Calculated properties

r2SCAN meta-GGA predicts that the 9 non-hydroxyl O atoms (those within 4 Å of the defect) at interstitial H (charge +1; as a hydroxyl; nearest metals Ga at 2.3 Å, Zn at 2.5 Å, In at 2.6 Å, Ga at 2.8 Å and Zn at 3.4 Å) in amorphous InGaZnO4 of low density (5.24 g/cm³) (remark: not checked against measurements; a learned potential made the glass; includes a lasting rearrangement of the glass; without the cell's charged background, about 0.2 eV higher per unit of positive charge) has a mean initial-state O 1s binding-energy shift (relative to the same atoms without the defect) of 0.15 eV.